According to PBEsol, the (11-20) surface of wurtsalt ZnZrN2 [P3m1] (4.9 Å film) has an ionization potential of 4.2 eV. At the LAK level, orthorhombic Pd6MgIn [Cmmm] shows a theoretical bandgap of 0.0 eV. At the N12-SX level, the (11-20) surface of rhombohedral cadmium sulfide [R3m] (8.2-Å-thick slab) shows a theoretical min. direct gap of 2.890 eV. In the lab, bulk CdS (P63mc) shows a band gap of 2.4 eV (295 K). According to PBEsol+SOC, tetragonal FeCo2Ni2 [I4mm] has an average DOS within approximately ±0.4 eV of the Fermi level of 1.135 states/eV per atom, a maximum site-projected spin moment of 2.572 μ_B and a largest magnitude of the atomic orbital moment μ_L of 0.077 μ_B. At the LDA level, In substituting for Hf in Hf2Ge [I4/mcm] (1 in 16) shows an average DOS within approximately ±0.4 eV of the Fermi level of 0.523 states/eV per atom. According to rVV10, a two-dimensional crystal of rhombohedral VSe2H [R3m] (layer number N = 1) has an ionization potential of 5.9 eV. According to PBEsol, a neutral vacant Pt site (Va_Pt) (site 4 of 5) in tetragonal TiPt12Sn3 [P4/mmm] (pure-element reservoirs, 32-atom supercell) has a formation enthalpy of 1.4 eV. At the MACE-MPA-0 (machine-learned potential) level, a neutral vacant W site (Va_W) in tetragonal WFeIr6 [P4/mmm] (pure-element reservoirs, 32-atom supercell) shows a formation enthalpy of 3.4 eV. According to r2SCAN, Cl incorporated on the S sublattice (Cl_S) (site 1 of 4) in trigonal Hf3Zr2S8Te2 [P-3m1] (1-in-32 replacement) (remark: doubtful: it includes the strain energy of another functional's geometry) has a ΔE_sub of 0.0 eV. According to HSE06, rhombohedral CsRbInBiI6 [R3] (remark: doubtful) has a ΔH_mix relative to Cs2InBiI6 (R3) and Rb2InBiI6 (R3) of 1.933 meV atom⁻¹. According to MACE-MPA-0 (machine-learned potential), rhombohedral CdInPSe [R3m] has a bulk modulus of 52 GPa. According to HSE06, the (10-10) surface of Sr3RhIn3Sn2 [P-62m] (20.0 Å film) (remark: doubtful) has an average DOS within approximately ±0.2 eV of the Fermi level of 0.538 states/eV per atom. At the PET-OMat-S (machine-learned potential) level, the (100) surface of monoclinic Fe6PtNi2 [C2/m] (10.5-Å-thick slab) shows a surface energy per unit area of 2.7 J m⁻². At the r2SCAN level, hexagonal Cs4RbKSb2 [P-6m2] shows a lattice parameter along the a axis of 6.351 Å and a c of 11.99 Å. According to r2SCAN, monoclinic MgGa2GeO6 [C2/c] has a volume of 12 Å^3/atom. At the OFR2 level, Sr2SbBr [R-3m] shows a theoretical widest DOS gap near the Fermi level E_F of 1.167 eV and a theoretical E_gap (HOMO-LUMO) of 1.167 eV.